Crystal	Space group	System	Functional	Rigidity modulus [GPa]	Young's modulus [GPa]
trigonal CsPt2In3	P-3m1	-	r2SCAN+rVV10	21	55
orthorhombic Zr2Ni2H5	Amm2	-	r²SCAN	68	179
La6Mg19Al4	F-43m	-	r²SCAN	32	77
orthorhombic Ca5Si4B30	Pmma	-	r²SCAN	78	197
Pt3Ga5Ge	P3m1	-	r²SCAN	20	58
orthorhombic TaNiGa	Pnma	-	r²SCAN	95	246
GeS	Pmc21	-	r2SCAN+rVV10	26	62
Mn2Co5Ir13	Cm	-	r²SCAN	161	407
trigonal Ti2CBi2	P-3m1	-	r2SCAN+rVV10	33	85
tetragonal RhNb2O6	P4_2/mnm	-	r²SCAN	85	226
hexagonal KGa2Mo6N9	P-6c2	-	r²SCAN	108	269
monoclinic Mg4MnTaN6	C2/m	-	r²SCAN	135	326
NaGdZn6Ni12O32	P1	-	r2SCAN+U	53	144
rhombohedral NaBiO3	R3c	-	r²SCAN	63	159
orthorhombic CaPtIn4	Cmcm	-	r²SCAN	30	77
orthorhombic CaNi2O3(O2)	Pmmn	-	r2SCAN+U	39	104
Mg6SnO8	Fm-3m	-	r²SCAN	101	244
pyrochlore Bi2Ru2O7	-	-	r²SCAN	87	225
CePt3	Pm-3m	-	r²SCAN	69	185
tetragonal TaV2Si	P4_2/mmc	-	r²SCAN	89	232
tetragonal CuIn3P2S2	P-4m2	-	r²SCAN	30	78
monoclinic CoSi3P3	Cm	-	r²SCAN	100	236
Ti5C3O2	C2/m	-	r²SCAN	174	424
monoclinic SrTe2O7	P2/c	-	r²SCAN	16	44
W16Mo15Ga	Immm	-	r²SCAN	138	357
monoclinic Ba2BS6	P2_1/c	-	r2SCAN+rVV10	14	36
Ga2Mo3O12	P2/c	-	r2SCAN+U	51	136
tetragonal Ba2Gd5Te7	I4/mmm	-	r²SCAN	21	55
orthorhombic LiMg2AlO4	Cmmm	-	r²SCAN	127	303
orthorhombic CrSiTeO8	C222_1	-	r²SCAN	18	44
monoclinic CoRhGeO5	P2_1/c	no spin	r²SCAN	133	336
orthorhombic CoNi2B	Pnma	-	r²SCAN	88	236